Si(100)-(2×1), with one Cl on each dimer atom, Hf atom (bonded to 4 F, and to 2 Cl of the surface) of intact adsorbed HfF4, coverage 0.85 per nm²; r²SCAN+rVV10 (remark: at best metastable, as a reacted form is lower); shortest bond length Hf-F: 1.88 Å; longest bond length Hf-F: 1.96 Å; bond length Hf-Cl (to the surface): 2.92 Å; height above the adsorbate-free surface's top heavy atom: 1.6 Å